First-principles data

amorphous InGaZnO4 of low density (5.53 g/cm³), In atom (bonded to 6 O; 3.75 Å from the defect) at an O vacancy holding one H (charge -1; as H on metal; the missing O was bonded to 2 In and 1 Zn; nearest metals Zn at 1.7 Å, In at 1.7 Å, In at 2.3 Å, Zn at 3.2 Å and In at 3.3 Å); r2SCAN (remark: not checked against measurements; a learned potential made the glass; metals trap two of the electrons, and in HSE06 such forms are almost never as stable as charge +1; without the cell's charged background, about 0.2 eV higher per unit of positive charge; with the core hole its sign may differ); initial-state In 1s core-level shift (CLS) from the mean In binding energy in the defect-free film 0.41 eV; ΔEB(In 1s, initial state) with respect to the same site in the defect-free cell -0.03 eV
amorphous In-Ga oxide (In:Ga = 3:1), In atom (bonded to 6 O; 3.95 Å from the defect) at an O vacancy (charge +2; the missing O was bonded to 3 In; nearest metals In at 2.3 Å, In at 2.4 Å, In at 2.5 Å, In at 2.8 Å and Ga at 3.7 Å); r2SCAN (remark: not checked against measurements; a learned potential made the glass; without the cell's charged background, about 0.2 eV higher per unit of positive charge; with the core hole its sign may differ); initial-state In 1s core-level shift (CLS) from the mean In binding energy in the defect-free film -0.13 eV; ΔEB(In 1s, initial state) with respect to the same site in the defect-free cell 0.34 eV
amorphous InGaZnO_x (In/Ga/Zn molar ratio 2/1/1), In atom (bonded to 5 O; 3.13 Å from the defect) at interstitial H (charge +1; as a hydroxyl; nearest metals In at 2.5 Å, Ga at 2.7 Å, In at 2.7 Å, In at 2.8 Å and In at 3.1 Å); r2SCAN (remark: not checked against measurements; a learned potential made the glass; without the cell's charged background, about 0.2 eV higher per unit of positive charge; with the core hole its sign may differ); initial-state In 1s core-level shift (CLS) from the mean In binding energy in the defect-free film 0.22 eV; ΔEB(In 1s, initial state) with respect to the same site in the defect-free cell 0.12 eV
non-crystalline In-Zn oxide of metal composition In:Zn = 5:1, In atom (bonded to 6 O; 3.84 Å from the defect) at an O vacancy (charge 0; the missing O was bonded to 4 In; nearest metals In at 2.1 Å, In at 2.2 Å, In at 2.6 Å, In at 2.7 Å and Zn at 3.3 Å); r2SCAN (remark: not checked against measurements; a learned potential made the glass; the structure isn't a minimum in HSE06; with the core hole its sign may differ); initial-state In 1s core-level shift (CLS) from the mean In binding energy in the defect-free film -0.18 eV; ΔEB(In 1s, initial state) with respect to the same site in the defect-free cell -0.02 eV
non-crystalline In-Zn oxide of metal composition In:Zn = 1:1, In atom (with a share of the trapped electrons; neighbours O at 2.11, 2.14, 2.26 and 2.46 Å; nearest metal In at 2.83 Å; 1.69 Å from the defect) at an O vacancy holding one H (charge -1; as H on metal; the missing O was bonded to 3 In and 1 Zn; nearest metals In at 1.7 Å, In at 2.3 Å, In at 2.5 Å, In at 2.5 Å and Zn at 3.5 Å); r2SCAN (remark: not checked against measurements; a learned potential made the glass; it may ionize in a larger cell; metals trap two of the electrons, and in HSE06 such forms are almost never as stable as charge +1; without the cell's charged background, about 0.2 eV higher per unit of positive charge; with the core hole its sign may differ); initial-state In 1s core-level shift (CLS) from the mean In binding energy in the defect-free film 0.17 eV; ΔEB(In 1s, initial state) with respect to the same site in the defect-free cell -0.21 eV
amorphous In-Zn oxide (In:Zn = 2:1), In atom (bonded to 4 O and 1 H; to 5 O without the defect; 1.87 Å from the defect) at an O vacancy holding two H (charge 0; as two H on metals; the missing O was bonded to 2 In and 2 Zn; nearest metals In at 2.1 Å, Zn at 2.2 Å, Zn at 2.3 Å, In at 2.3 Å and Zn at 3.3 Å); r2SCAN (remark: not checked against measurements; a learned potential made the glass; with the core hole its sign may differ); initial-state In 1s core-level shift (CLS) from the mean In binding energy in the defect-free film 0.37 eV; ΔEB(In 1s, initial state) with respect to the same site in the defect-free cell 0.19 eV
am-In2O3, In atom (bonded to 6 O; 3.40 Å from the defect) at an O vacancy holding two H (charge +2; as one H on metal and a hydroxyl; the missing O was bonded to 4 In; nearest metals In at 2.0 Å, In at 2.3 Å, In at 2.4 Å, In at 3.0 Å and In at 3.7 Å); r2SCAN (remark: not checked against measurements; a learned potential made the glass; without the cell's charged background, about 0.2 eV higher per unit of positive charge; with the core hole its sign may differ); initial-state In 1s core-level shift (CLS) from the mean In binding energy in the defect-free film -0.43 eV; ΔEB(In 1s, initial state) with respect to the same site in the defect-free cell -0.02 eV
amorphous In-Ga-Zn oxide (In:Ga:Zn = 1:1:2), In atom (bonded to 6 O; 3.53 Å from the defect) at an O vacancy holding one H (charge +1; as H on metal; the missing O was bonded to 2 Ga and 1 Zn; nearest metals Ga at 1.7 Å, Ga at 1.9 Å, Zn at 2.0 Å, In at 3.2 Å and Zn at 3.4 Å); r2SCAN (remark: not checked against measurements; a learned potential made the glass; without the cell's charged background, about 0.2 eV higher per unit of positive charge; with the core hole its sign may differ); initial-state In 1s core-level shift (CLS) from the mean In binding energy in the defect-free film -0.27 eV; ΔEB(In 1s, initial state) with respect to the same site in the defect-free cell 0.01 eV
amorphous InGaZnO_x (In/Ga/Zn molar ratio 3/1/2), In atom (bonded to 5 O; to 6 O without the defect; 2.48 Å from the defect) at an O vacancy holding two H (charge +2; as one H on metal and a hydroxyl; the missing O was bonded to 2 In and 1 Ga; nearest metals In at 2.1 Å, In at 2.4 Å, Ga at 2.4 Å, Ga at 3.2 Å and Zn at 3.5 Å); r2SCAN (remark: not checked against measurements; a learned potential made the glass; without the cell's charged background, about 0.2 eV higher per unit of positive charge; with the core hole its sign may differ); initial-state In 1s core-level shift (CLS) from the mean In binding energy in the defect-free film -0.26 eV; ΔEB(In 1s, initial state) with respect to the same site in the defect-free cell 0.21 eV
amorphous InGaZnO_x (In/Ga/Zn molar ratio 5/1/3), In atom (with a share of the trapped electrons; neighbours O at 2.12, 2.27, 2.29, 2.34 and 2.36 Å; nearest metal Zn at 2.84 Å; 2.01 Å from the defect) at an O vacancy (charge 0; the missing O was bonded to 3 In; nearest metals In at 2.0 Å, Zn at 2.2 Å, In at 2.4 Å, In at 2.5 Å and In at 2.9 Å); r2SCAN (remark: not checked against measurements; a learned potential made the glass; the structure isn't a minimum in HSE06; it may ionize in a larger cell; with the core hole its sign may differ); initial-state In 1s core-level shift (CLS) from the mean In binding energy in the defect-free film 0.24 eV; ΔEB(In 1s, initial state) with respect to the same site in the defect-free cell 0.42 eV
amorphous InGaZnO_x (In/Ga/Zn molar ratio 4/1/1), In atom (bonded to 5 O; 2.59 Å from the defect) at interstitial H (charge -1; as a hydroxyl; nearest metals Ga at 2.4 Å, In at 2.6 Å, In at 2.7 Å, In at 2.8 Å and In at 3.2 Å); r2SCAN (remark: not checked against measurements; a learned potential made the glass; metals trap two of the electrons, and in HSE06 such forms are almost never as stable as charge +1; includes a lasting rearrangement of the glass; without the cell's charged background, about 0.2 eV higher per unit of positive charge; with the core hole its sign may differ); initial-state In 1s core-level shift (CLS) from the mean In binding energy in the defect-free film 0.34 eV; ΔEB(In 1s, initial state) with respect to the same site in the defect-free cell 0.04 eV
non-crystalline In-Zn oxide of metal composition In:Zn = 1:3, In atom (with a share of the trapped electrons; neighbours O at 2.11, 2.14 and 2.15 Å; nearest metal Zn at 2.59 Å; 2.41 Å from the defect) at interstitial H (charge -1; as a hydroxyl; nearest metals In at 2.4 Å, Zn at 2.5 Å, Zn at 2.6 Å, Zn at 2.8 Å and Zn at 2.9 Å); r2SCAN (remark: not checked against measurements; a learned potential made the glass; it may ionize in a larger cell; metals trap two of the electrons, and in HSE06 such forms are almost never as stable as charge +1; includes a lasting rearrangement of the glass; without the cell's charged background, about 0.2 eV higher per unit of positive charge; with the core hole its sign may differ); initial-state In 1s core-level shift (CLS) from the mean In binding energy in the defect-free film 0.08 eV; ΔEB(In 1s, initial state) with respect to the same site in the defect-free cell -0.11 eV